When the aqueous reaction SiF3-NHSiH3 + HF2⁻ (Si–N scission, SiN_x cluster model) (plus 2 explicit H2O, etchant conc. 1 M, proceeding associatively) is calculated with DLPNO-CCSD(T)/CBS//B3LYP-D4 plus ωB97M-V/SMD solvation (remark: this method missed its lab check; the change with temperature is unreliable; a deeper minimum may come first, from which it would be higher; ωB97M-V's Si-N barriers are far below those from measured etch rates), the lg(k/s⁻¹) per bond from Eyring theory at 80 °C and c(etchant) = 1 mol/L is 7.9. We ran LC-ωPBE-D3(BJ)/SMD//B3LYP-D4 on Si–Si bond scission by HF2⁻ in water for the silicon model cluster Si(OH)3–SiH2F (plus 3 explicit H2O, etchant conc. 1 M, proceeding associatively) (remark: this method missed its lab check; the change with temperature is unreliable) and found that its lg(k/s⁻¹) per bond from Eyring theory at 80 °C and c(etchant) = 1 mol/L is -0.7. When the aqueous cleavage of the Si-C bond of SiF3-C2H5 (a cluster model of a low-k film, as made or after a plasma) by HF2⁻ (3 further explicit waters, etchant at 1 mol/L, associative path) is calculated with LC-ωPBE-D3(BJ)/SMD//B3LYP-D4 (remark: this method missed its lab check; the change with temperature is unreliable), the lg(k/s⁻¹) per bond from Eyring theory at 80 °C and c(etchant) = 1 mol/L is -6.7. We ran PBE0-D3(BJ)/SMD//B3LYP-D4 on Si-H bond cleavage in Si(GeH3)3-H, a SiGe cluster model, by aqueous HF with H3O⁺ (3 extra explicit H2O, [preassociated etchant] = 1 M, direct route, no adduct) (remark: this method missed its lab check; the change with temperature is unreliable) and found that its base-10 logarithm of the per-bond Eyring rate in s⁻¹ at 80 °C and a pre-associated etchant concentration of 1 mol L⁻¹ is -4.7. We ran r2SCAN-D4/SMD//B3LYP-D4 on the aqueous cleavage of the Si-O bond of Si(OH)3-OC2H5 (a cluster model of deposited SiO2) by HF (3 further explicit waters, etchant at 1 mol/L, associative path) (remark: this method missed its lab check; the change with temperature is unreliable) and found that its lg(k/s⁻¹) per bond from Eyring theory at 80 °C and c(etchant) = 1 mol/L is 2.6. When the aqueous cleavage of the Si-Si bond of SiH2(SiH3)-SiH3 (a cluster model of silicon) by HF2⁻ (4 further explicit waters, etchant at 1 mol/L, associative path) is calculated with r2SCAN-D4/SMD//B3LYP-D4 (remark: this method missed its lab check; the change with temperature is unreliable), the lg(k/s⁻¹) per bond from Eyring theory at 80 °C and c(etchant) = 1 mol/L is -3.5. When the aqueous acid hydrolysis with H3O⁺ of the Hf–O bond of Hf(OH)3–OSi(OH)3 (cluster model of Hf silicate) (explicit solvation by 3 extra waters, 1 molar etchant, hydrolytic mechanism) is calculated with ωB97M-V/C-PCM//B3LYP-D4 (remark: this method missed its lab check; the change with temperature is unreliable; the metal has fewer neighbors than in many solids, so may react far more easily than its film; the metal may hold too few waters; ωB97M-V's barriers on metals are below measured ones; forms with a further bridge, which can be much lower, were left out), the lg(k/s⁻¹) per bond from Eyring theory at 80 °C and c(etchant) = 1 mol/L is 3.8 and the lg(k/s⁻¹) per bond from Eyring theory at 160 °C and c(etchant) = 1 mol/L is 5.2. When the aqueous reaction Sc(OH)2(H2O)-OSi(OH)3 + H3PO4 (Sc–O cleavage, Sc silicate cluster model) (3 additional explicit water molecules, 1 M etchant, pathway in which the metal first binds the incoming group) is calculated with LC-ωPBE-D3(BJ)/SMD//B3LYP-D4 (remark: this method missed its lab check; the change with temperature is unreliable; the metal has fewer neighbors than in many solids, so may react far more easily than its film; the metal may hold too few waters; ωB97M-V's barriers on metals are below measured ones; forms with a further bridge, which can be much lower, were left out), the lg(k/s⁻¹) per bond from Eyring theory at 80 °C and c(etchant) = 1 mol/L is 5.3 and the lg(k/s⁻¹) per bond from Eyring theory at 160 °C and c(etchant) = 1 mol/L is 6.6. We ran ωB97M-V/C-PCM//B3LYP-D4 on the aqueous reaction Si(OH)3-NHSiH3 + HF2⁻ (Si–N scission, SiN_x cluster model) (plus 4 explicit H2O, etchant conc. 1 M, proceeding associatively) (remark: this method missed its lab check; the change with temperature is unreliable; ωB97M-V's Si-N barriers are far below those from measured etch rates) and found that its lg(k/s⁻¹) per bond from Eyring theory at 80 °C and c(etchant) = 1 mol/L is 3.3. We ran PBE0-D3(BJ)/SMD//B3LYP-D4 on the aqueous oxidation of the Ge-H bond of GeH(SiH3)2-H (a cluster model of SiGe) by H2O2 with HCl (3 further explicit waters, etchant at 1 mol/L, its parts already together, one-step oxidation) (remark: this method missed its lab check; the change with temperature is unreliable; B3LYP-D4 and ωB97M-V disagree, so the saddle may be misplaced; ωB97M-V's barriers for Ge and SiGe are far above those from measured etch rates) and found that its base-10 logarithm of the per-bond Eyring rate in s⁻¹ at 80 °C and a pre-associated etchant concentration of 1 mol L⁻¹ is -4.3. We ran r2SCAN-D4/SMD//B3LYP-D4 on the aqueous cleavage of the Si-O bond of Si(CH3)(OH)2-OH (a cluster model of a low-k organosilicate) by acid hydrolysis with H3O⁺ (3 further explicit waters, etchant at 1 mol/L, associative path) (remark: this method missed its lab check; the change with temperature is unreliable; probably too high, as the hydronium must stay beside the bond) and found that its lg(k/s⁻¹) per bond from Eyring theory at 80 °C and c(etchant) = 1 mol/L is 0.1 and its lg(k/s⁻¹) per bond from Eyring theory at 160 °C and c(etchant) = 1 mol/L is 0.6. When the aqueous oxidation of the Si-P bond of Si(OH)3-PH2 (a cluster model of phosphorus-doped silicon) by H2O2 (multistep oxidation in 1 M etchant with 3 extra explicit solvent waters) is calculated with ωB97M-V/C-PCM//B3LYP-D4 (remark: this method missed its lab check; the change with temperature is unreliable; a lower path may exist), the lg(k/s⁻¹) per bond from Eyring theory at 80 °C and c(etchant) = 1 mol/L is -6.0.